compound & case & functional & remark & ²H quadrupole coupling C_Q (eQV_zz/h) [MHz] & asymmetry parameter η of the electric field gradient tensor \\
\hline
low-density amorphous InGaZnO₄ (5.53 g/cm³) & H atom (neighbours Ga at 1.65 Å (which has 3 O), Zn at 1.76 Å (3 O); nearest O at 2.78 and 2.80 Å) at an O vacancy holding two H (charge 0; as two H on metals; the missing O was bonded to 1 In and 2 Ga; nearest metals Ga at 1.6 Å, In at 2.2 Å, Ga at 2.5 Å, Zn at 2.9 Å and Ga at 3.6 Å) & r2SCAN meta-GGA & such values missed their lab check, which had only other elements; a learned potential made the glass & 0.074 & 0.19 \\